Compound  System  Functional  Remark  Result
amorphous In-Zn-O with In:Zn = 2:1  O atom (bonded to 2 In and 1 Zn; 3.30 Å from the defect) at an O vacancy holding one H (charge -1; as H on metal; the missing O was bonded to 3 In and 1 Zn; nearest metals In at 1.8 Å, In at 2.3 Å, Zn at 2.7 Å, In at 3.7 Å and In at 3.8 Å)  DFT-r2SCAN  not checked against measurements; a learned potential made the glass; it may ionize in a larger cell; metals trap two of the electrons, and in HSE06 such forms are almost never as stable as charge +1; without the cell's charged background, about 0.2 eV higher per unit of positive charge; with the core hole its sign may differ  O 1s binding energy shift in the initial-state approximation, relative to the O mean in the pristine film -0.17 eV; O 1s BE shift (initial state only, same atom, defective minus pristine) -0.19 eV
amorphous In-Ga-Zn oxide (In:Ga:Zn = 2:1:3)  O atom (of a hydroxyl; neighbours Ga at 1.95 Å (which has 5 O), In at 2.15 Å (6 O); H at 1.011 Å; 1.01 Å from the defect) at interstitial H (charge -1; as a hydroxyl; nearest metals Ga at 2.3 Å, In at 2.7 Å, Zn at 2.7 Å, In at 2.9 Å and In at 3.0 Å)  DFT-r2SCAN  not checked against measurements; a learned potential made the glass; the structure isn't a minimum in HSE06; it may ionize in a larger cell; metals trap two of the electrons, and in HSE06 such forms are almost never as stable as charge +1; without the cell's charged background, about 0.2 eV higher per unit of positive charge; with the core hole its sign may differ  O 1s binding energy shift in the initial-state approximation, relative to the O mean in the pristine film 0.56 eV; O 1s BE shift (initial state only, same atom, defective minus pristine) 0.94 eV
amorphous oxide with a metal composition of In:Ga:Zn = 3:2:1  O atom (bonded to 2 Ga and 1 Zn; 2.86 Å from the defect) at an O vacancy with one H 2.9 Å away (charge -1; as H on metal; the missing O was bonded to 1 In, 1 Ga and 2 Zn; the metals nearest to the vacant site are Ga at 1.7 Å, In at 1.9 Å, Zn at 2.2 Å, Zn at 2.3 Å and In at 3.6 Å)  DFT-r2SCAN  not checked against measurements; a learned potential made the glass; it may ionize in a larger cell; metals trap two of the electrons, and in HSE06 such forms are almost never as stable as charge +1; without the cell's charged background, about 0.2 eV higher per unit of positive charge; with the core hole its sign may differ  O 1s binding energy shift in the initial-state approximation, relative to the O mean in the pristine film 0.20 eV; O 1s BE shift (initial state only, same atom, defective minus pristine) -0.10 eV
amorphous Ga-Zn-O with Ga:Zn = 2:1  O atom (of a hydroxyl; neighbours Ga at 1.86 Å (which has 3 O), Zn at 2.05 Å (4 O); H at 1.005 Å; 1.01 Å from the defect) at an O vacancy holding two H (charge +2; as one H on metal and a hydroxyl; the missing O was bonded to 2 Ga and 2 Zn; nearest metals Ga at 1.7 Å, Ga at 2.3 Å, Zn at 2.4 Å, Zn at 2.5 Å and Ga at 3.5 Å)  DFT-r2SCAN  not checked against measurements; a learned potential made the glass; without the cell's charged background, about 0.2 eV higher per unit of positive charge; with the core hole its sign may differ  O 1s binding energy shift in the initial-state approximation, relative to the O mean in the pristine film 0.26 eV; O 1s BE shift (initial state only, same atom, defective minus pristine) 0.53 eV
Ga$_{2}$O$_{3}$ (amorphous)  O atom (bonded to 3 Ga; 2.87 Å from the defect) at interstitial H (charge -1; as H on metal; nearest metals Ga at 1.5 Å, Ga at 2.5 Å, Ga at 2.8 Å, Ga at 3.0 Å and Ga at 3.2 Å)  DFT-r2SCAN  not checked against measurements; a learned potential made the glass; usually not the lowest form at this charge; includes a lasting rearrangement of the glass; without the cell's charged background, about 0.2 eV higher per unit of positive charge; with the core hole its sign may differ  O 1s binding energy shift in the initial-state approximation, relative to the O mean in the pristine film -0.50 eV; O 1s BE shift (initial state only, same atom, defective minus pristine) -0.84 eV
amorphous In-Zn-O with In:Zn = 1:2  O atom (bonded to 2 In and 2 Zn; 3.26 Å from the defect) at an O vacancy (charge 0; the missing O was bonded to 2 In and 2 Zn; nearest metals Zn at 2.1 Å, Zn at 2.2 Å, In at 2.3 Å, In at 2.6 Å and Zn at 3.3 Å)  DFT-r2SCAN  not checked against measurements; a learned potential made the glass; with the core hole its sign may differ  O 1s binding energy shift in the initial-state approximation, relative to the O mean in the pristine film 0.36 eV; O 1s BE shift (initial state only, same atom, defective minus pristine) 0.09 eV
amorphous In-Zn-O with In:Zn = 5:1  O atom (bonded to 4 In; 3.18 Å from the defect) at an O vacancy (charge +2; the missing O was bonded to 4 In; nearest metals In at 2.2 Å, In at 2.2 Å, In at 2.4 Å, In at 2.4 Å and In at 3.0 Å)  DFT-r2SCAN  not checked against measurements; a learned potential made the glass; without the cell's charged background, about 0.2 eV higher per unit of positive charge; with the core hole its sign may differ  O 1s binding energy shift in the initial-state approximation, relative to the O mean in the pristine film 0.55 eV; O 1s BE shift (initial state only, same atom, defective minus pristine) 0.36 eV
amorphous In-Ga-O with In:Ga = 1:5  O atom (bonded to 1 In and 3 Ga; 2.81 Å from the defect) at an O vacancy holding one H (charge +1; as H on metal; the missing O was bonded to 1 In and 2 Ga; nearest metals Ga at 2.0 Å, In at 2.1 Å, Ga at 3.0 Å, Ga at 3.1 Å and Ga at 3.6 Å)  DFT-r2SCAN  not checked against measurements; a learned potential made the glass; without the cell's charged background, about 0.2 eV higher per unit of positive charge; with the core hole its sign may differ  O 1s binding energy shift in the initial-state approximation, relative to the O mean in the pristine film 0.83 eV; O 1s BE shift (initial state only, same atom, defective minus pristine) 0.02 eV
amorphous Ga-Zn-O with Ga:Zn = 1:5  O atom (neighbours Ga at 1.84 Å (which has 4 O), Zn at 1.99 Å (5 O), Zn at 1.99 Å (4 O), Zn at 2.11 Å (5 O)), undefected host, quenched structure no. 3  DFT-r2SCAN  not checked against measurements; a learned potential made the glass  O 1s binding energy shift in the initial-state approximation, relative to the O mean in the pristine film 0.22 eV
amorphous Ga-Zn oxide (Ga:Zn = 5:1)  O atom (bonded to 3 Ga and 1 Zn; 3.53 Å from the defect) at an O vacancy (charge +2; the missing O was bonded to 2 Ga and 2 Zn; nearest metals Ga at 2.2 Å, Ga at 2.4 Å, Zn at 2.5 Å, Zn at 2.8 Å and Ga at 3.4 Å)  DFT-r2SCAN  not checked against measurements; a learned potential made the glass; without the cell's charged background, about 0.2 eV higher per unit of positive charge; with the core hole its sign may differ  O 1s binding energy shift in the initial-state approximation, relative to the O mean in the pristine film 0.83 eV; O 1s BE shift (initial state only, same atom, defective minus pristine) 0.55 eV
a-InGaZnO$_{4}$ (cooling rate 270 K/ps)  O atom (bonded to 3 In; 3.74 Å from the defect) at an O vacancy with one H 3.6 Å away (charge -1; as H on metal; the missing O was bonded to 2 In and 1 Ga; the metals nearest to the vacant site are Zn at 1.5 Å, In at 1.9 Å, Zn at 2.1 Å, Zn at 2.6 Å and Ga at 3.0 Å)  DFT-r2SCAN  not checked against measurements; a learned potential made the glass; metals trap two of the electrons, and in HSE06 such forms are almost never as stable as charge +1; includes a lasting rearrangement of the glass; without the cell's charged background, about 0.2 eV higher per unit of positive charge; with the core hole its sign may differ  O 1s binding energy shift in the initial-state approximation, relative to the O mean in the pristine film -0.41 eV; O 1s BE shift (initial state only, same atom, defective minus pristine) 0.06 eV
amorphous In-Ga-O with In:Ga = 2:1  O atom (bonded to 2 In and 2 Ga; 3.31 Å from the defect) at an O vacancy (charge 0; the missing O was bonded to 1 In and 2 Ga; nearest metals In at 1.5 Å, Ga at 1.9 Å, In at 3.2 Å, Ga at 3.2 Å and Ga at 3.4 Å)  DFT-r2SCAN  not checked against measurements; a learned potential made the glass; includes a lasting rearrangement of the glass; with the core hole its sign may differ  O 1s binding energy shift in the initial-state approximation, relative to the O mean in the pristine film -0.32 eV; O 1s BE shift (initial state only, same atom, defective minus pristine) -0.20 eV
amorphous oxide with a metal composition of In:Ga:Zn = 2:1:2  O atom (bonded to 2 In and 1 Zn; 3.60 Å from the defect) at two interstitial H from a split H2 (charge 0; as one H on metal and a hydroxyl; the metals nearest to either H are In at 1.9 Å, Zn at 2.4 Å, Zn at 2.4 Å, Zn at 2.5 Å and Zn at 2.5 Å)  DFT-r2SCAN  not checked against measurements; a learned potential made the glass; with the core hole its sign may differ  O 1s binding energy shift in the initial-state approximation, relative to the O mean in the pristine film -0.30 eV; O 1s BE shift (initial state only, same atom, defective minus pristine) 0.08 eV
amorphous In-Ga oxide (In:Ga = 1:2)  O atom (bonded to 3 Ga; 3.13 Å from the defect) at an O vacancy (charge 0; the missing O was bonded to 2 In and 2 Ga; nearest metals In at 1.8 Å, Ga at 2.1 Å, Ga at 2.1 Å, In at 2.6 Å and Ga at 3.3 Å)  DFT-r2SCAN  not checked against measurements; a learned potential made the glass; with the core hole its sign may differ  O 1s binding energy shift in the initial-state approximation, relative to the O mean in the pristine film 0.48 eV; O 1s BE shift (initial state only, same atom, defective minus pristine) 0.28 eV
amorphous oxide with a metal composition of In:Ga:Zn = 2:3:1  O atom (bonded to 2 In and 1 Ga; 3.23 Å from the defect) at an O vacancy (charge +2; the missing O was bonded to 2 In and 2 Ga; nearest metals Ga at 2.1 Å, In at 2.3 Å, Ga at 2.4 Å, In at 2.7 Å and Ga at 3.3 Å)  DFT-r2SCAN  not checked against measurements; a learned potential made the glass; without the cell's charged background, about 0.2 eV higher per unit of positive charge; with the core hole its sign may differ  O 1s binding energy shift in the initial-state approximation, relative to the O mean in the pristine film 0.54 eV; O 1s BE shift (initial state only, same atom, defective minus pristine) 0.23 eV
amorphous oxide with a metal composition of In:Ga:Zn = 1:3:6  O atom (bonded to 1 Ga and 3 Zn; to 1 Ga and 2 Zn without the defect; 3.46 Å from the defect) at interstitial H (charge -1; as a hydroxyl; nearest metals Zn at 2.4 Å, Zn at 2.4 Å, Ga at 2.6 Å, In at 2.7 Å and Ga at 3.0 Å)  DFT-r2SCAN  not checked against measurements; a learned potential made the glass; metals trap two of the electrons, and in HSE06 such forms are almost never as stable as charge +1; includes a lasting rearrangement of the glass; without the cell's charged background, about 0.2 eV higher per unit of positive charge; with the core hole its sign may differ  O 1s binding energy shift in the initial-state approximation, relative to the O mean in the pristine film -0.17 eV; O 1s BE shift (initial state only, same atom, defective minus pristine) 0.08 eV